DFT results

r²SCAN gives TiWC$_{2}$ in R$\bar{3}$m, no. 166 an integrated solar absorptance A$_{sol}$ of an optically flat surface of 40 %, a −ε$_{1}$/ε$_{2}$ at 633 nm of 0.14, a reflectivity at 633 nm of 47 %, a visible light transmission (VLT) at 10 nm film thickness of 37 %, a reflectance contrast between polarisations at 633 nm of 6 points and an E$_{p}$,mid/E$_{p}$,max of the three principal plasma energies of 1.